First-principles data

Compound; Space group; Method; Lowest optical phonon at the zone centre (negative if imaginary) [cm⁻¹]
Al8Ti; I4/mmm, No. 139; SevenNet-l3i5 (machine-learned potential); 137.2
Sn2Rh2Sr; P4/nmm, No. 129; DFT (PBEsol); 48.13
Cr6Ti7; R-3m, No. 166; PET-OMat-S (machine-learned potential); 81.36
GaIn2Te2Se; Imm2, No. 44; PET-OMAD-S (machine-learned potential); 42.65
BiInMg; F-43m, No. 216; SG4; 67.76
NiIr2Ge4; C2/m, No. 12; MACE-MPA-0 (machine-learned potential); 80.51
Zn4Pd2Ba3; C2/m, No. 12; DFT (LDA); 49.92
PtY5Te4; I4/mmm, No. 139; PET-OMat-S (machine-learned potential); 32.07